hydroxylated m-ZrO2(-111) at a bridging OH coverage of 4.5 nm⁻², surface Zr atom (bonded to 6 O, and to O of the adsorbate; 1.3 Å below the adsorbate-free surface's top heavy atom) beside intact adsorbed SiMe3(OEt), adsorption density 0.75 nm⁻²; r²SCAN ΔSCF on r²SCAN+rVV10 geometries (remark: its lab check passed, but had no case like this; its calibration, in a metal, may not carry over; a bond of the surface opens; less sure for a transition metal in a compound); core-level Zr 3d5/2 binding energy (from the vacuum level of the adsorbate-free surface, calibrated to one measured line) 186.52 eV
hydroxylated wurtzite ZnO(0001) (5.6 bridging OH/nm²), Zr atom (in C9H17N2Zr; bonded to 2 N and 5 C, and to 2 O of the surface) of the adsorbed product of the step O-H* + ZrCp(NMe2)3 → O-Zr(C5H5)(NMe2)2* + HNMe2, adsorption density 0.92 nm⁻²; HSE06 ΔSCF on r²SCAN+rVV10 geometries (remark: its lab check passed, but had no case like this; the slab has an unscreened polarization field; the slab's own field lowers the top's lines by roughly 0.2 eV against the substrate's; its calibration, in a metal, may not carry over; the product may have lower forms; less sure for a transition metal in a compound); core-level Zr 3d5/2 binding energy (from the vacuum level of the adsorbate-free surface, calibrated to one measured line) 183.78 eV
NH2/NH-terminated β-Si3N4(0001) with 6.0 NH2 nm⁻² and 6.0 NH nm⁻², Zr atom (in C6H18N3Zr; bonded to 3 N, and to 2 N of the surface) of the adsorbed product of the step N-Zr(NEtMe)3* + NH3 → N-Zr(NH2)(NEtMe)2* + HNEtMe (earlier: Zr(NEtMe)4 binds at N-H and loses NEtMe as HNEtMe), adsorption density 0.67 nm⁻²; r²SCAN ΔSCF on r²SCAN+rVV10 geometries (remark: its lab check passed, but had no case like this; its calibration, in a metal, may not carry over; the product may have lower forms; less sure for a transition metal in a compound); core-level Zr 3d5/2 binding energy (from the vacuum level of the adsorbate-free surface, calibrated to one measured line) 184.19 eV
Ge(100)-(2×1), with one OH and one H on each dimer, and every OH on the same side of the row, Zr atom (in Cl3Zr; bonded to 3 Cl, and to 2 O of the surface) of reacted ZrCl4 (split into Cl3HOZr (with OH from the slab, on O) and Cl (on Ge)), coverage 0.78 per nm²; HSE06 ΔSCF on r²SCAN+rVV10 geometries (remark: its lab check passed, but had no case like this; its calibration, in a metal, may not carry over; other products may be lower; less sure, as electrons probably drifted into a level that the hole pulls down; less sure for a transition metal in a compound); core-level Zr 3d5/2 binding energy (from the vacuum level of the adsorbate-free surface, calibrated to one measured line) 186.89 eV
amorphous SiO2 with 4.1 OH groups/nm², Zr atom (in C2H6NZr; bonded to N, and to 4 O of the surface) of the adsorbed product of the step O-H* + (O)2Zr(NMe2)2* → (O)3Zr(NMe2)* + HNMe2 (earlier: Zr(NMe2)4 binds at O-H and loses NMe2 as HNMe2, then the grafted group loses NMe2 as HNMe2 to another O-H), adsorption density 0.69 nm⁻²; r²SCAN ΔSCF on r²SCAN+rVV10 geometries (remark: its lab check passed, but had no case like this; one small patch, and a learned potential made the glass; the surface is metastable, as it has a lower form; its calibration, in a metal, may not carry over; the product may have lower forms; less sure for a transition metal in a compound); core-level Zr 3d5/2 binding energy (from the vacuum level of the adsorbate-free surface, calibrated to one measured line) 187.74 eV
amorphous HfO2 with 6.7 OH groups/nm², Zr atom (in C9H17N2Zr; bonded to 2 N and 5 C, and to 2 O of the surface) of the adsorbed product of the step O-H* + ZrCp(NMe2)3 → O-Zr(C5H5)(NMe2)2* + HNMe2, adsorption density 0.84 nm⁻²; PBEsol ΔSCF on r²SCAN+rVV10 geometries (remark: its lab check passed, but had no case like this; one small patch, and a learned potential made the glass; its calibration, in a metal, may not carry over; the product may have lower forms; less sure for a transition metal in a compound); core-level Zr 3d5/2 binding energy (from the vacuum level of the adsorbate-free surface, calibrated to one measured line) 185.13 eV
Si0.5Ge0.5(100)-2×1 with 1 ML of H (one on every dimer atom), Zr atom (in C9H17N2Zr; bonded to 2 N and 5 C, and to Si of the surface) of the adsorbed product of the step Si-H* + ZrCp(NMe2)3 → Si-Zr(C5H5)(NMe2)2* + HNMe2, adsorption density 0.82 nm⁻²; PBEsol ΔSCF on r²SCAN+rVV10 geometries (remark: its lab check passed, but had no case like this; one random arrangement of the alloy; its calibration, in a metal, may not carry over; the product may have lower forms; less sure for a transition metal in a compound); core-level Zr 3d5/2 binding energy (from the vacuum level of the adsorbate-free surface, calibrated to one measured line) 184.90 eV
clean (010) face of orthorhombic NiSi (Pnma, shortest axis b), Zr atom (bonded to 4 N, and to Ni and Si of the surface) of intact adsorbed Zr(NMe2)4, adsorption density 0.44 nm⁻²; PBEsol ΔSCF on r²SCAN+rVV10 geometries (remark: its lab check passed, but had no case like this; the thin slab distorts; the surface is metastable, as it has a lower form; partly dissociated, with a bond stretched by over 18%; its calibration, in a metal, may not carry over; less sure for a transition metal in a compound); core-level Zr 3d5/2 binding energy (from the Fermi level, calibrated to one measured line) 180.29 eV